Computed values

cubic intermetallic ScAl (space group No. 221), unsupported nanowire of diameter 1.08 nm with its axis along [100], made, wire stoichiometry Al₈Sc₈, 16 atoms in the 1D unit cell, temperature 300 K, axial current flow by r2SCAN meta-GGA (remark: not checked against measurements; magnetic here, unlike the bulk, perhaps spuriously; functionals differ widely on its moments; its moments gain little, and may vanish with more k-points) -> ballistic conductance 6.62 G₀, ballistic electrical conductance divided by cross-section area 0.563 ×10¹⁵ S/m², bulk-normalized ballistic conductance per area 1.49, bulk-normalized conductivity (CRTA, same τ as bulk) 1.52, relative contribution of the higher-conductance spin channel to the ballistic conductance 50 %